Simulation summary

adsorbed SiHI3 on Si-terminated Mo5Si3(110); rev-vdW-DF2; ΔZPE of adsorption: -0.01 eV; q_Bader(ads): -0.02 e; work function change upon adsorption at one adsorbate per 1.01 nm²: -0.62 eV; maximum harmonic vibrational wavenumber of the adsorbate: 2057 1/cm
atomic Cl on the mixed Al/Ni-terminated NiAl(110) surface; rev-vdW-DF2; ΔZPE of adsorption: 0.02 eV; q_Bader(ads): -0.70 e; work function change upon adsorption at one adsorbate per 0.94 nm²: 0.01 eV; maximum harmonic vibrational wavenumber of the adsorbate: 219 1/cm
Ni(tmeda)Cl2 adsorbed on Si-terminated NiSi2(111), tmeda: tetramethylethylenediamine; rev-vdW-DF2 (remark: some starts fell apart, so it may be short-lived); ΔZPE of adsorption: -0.02 eV; q_Bader(ads): -0.50 e; work function change upon adsorption at one adsorbate per 1.54 nm²: -1.54 eV; maximum harmonic vibrational wavenumber of the adsorbate: 3062 1/cm
adsorbed CH3CCH on Si-terminated CoSi2(111); rev-vdW-DF2; ΔZPE of adsorption: 0.08 eV; q_Bader(ads): -1.40 e; work function change upon adsorption at one adsorbate per 1.12 nm²: -0.42 eV; maximum harmonic vibrational wavenumber of the adsorbate: 2989 1/cm
SiH3OH on Mo(321); rev-vdW-DF2 (remark: some starts fell apart, so it may be short-lived); ΔZPE of adsorption: 0 eV; q_Bader(ads): -0.67 e; work function change upon adsorption at one adsorbate per 1.11 nm²: -0.10 eV; maximum harmonic vibrational wavenumber of the adsorbate: 3607 1/cm
CH3NCCH2 on Al/Sc-terminated Al3Sc(111); rev-vdW-DF2; ΔZPE of adsorption: 0.07 eV; q_Bader(ads): -1.58 e; work function change upon adsorption at one adsorbate per 1.16 nm²: -0.41 eV; maximum harmonic vibrational wavenumber of the adsorbate: 3084 1/cm
SiBr2Cl2/TiSi(210) adsorption system (Si-terminated surface, crystal axes chosen so that b < c < a); rev-vdW-DF2; ΔZPE of adsorption: 0.01 eV; q_Bader(ads): -0.13 e; work function change upon adsorption at one adsorbate per 0.97 nm²: -0.33 eV; maximum harmonic vibrational wavenumber of the adsorbate: 576 1/cm
adsorbed Mo(CO)6 on Si-terminated Mo3Si(110); rev-vdW-DF2; ΔZPE of adsorption: 0.02 eV; q_Bader(ads): -0.09 e; work function change upon adsorption at one adsorbate per 2.03 nm²: -0.18 eV; maximum harmonic vibrational wavenumber of the adsorbate: 2093 1/cm